Simulation summary

| crystal | symmetry | system | method | result |
|---|---|---|---|---|
| BaHfO6SrTi | Pmmm | -1% strain applied along the [001] axis | GGA-PBEsol | strain energy 1.128 meV atom⁻¹; uniaxial normal stress (compression negative) -2.730 GPa |
| Pb7SSe3Te3 | Cm | - | mBJ | calculated Eg (direct) 1.025 eV |
| Mg2O3Zn | Immm | - | GGA-PBE | length of lattice vector a 3.029 Å; b-axis lattice constant 4.275 Å; lattice parameter c 9.071 Å; mass density 4.579 g/cc; mean distance to the closest neighbouring atom 2.125 Å |
| Al2AsIn4N4P | Cm | - | LDA | formation energy from the elements -0.37 eV atom⁻¹ |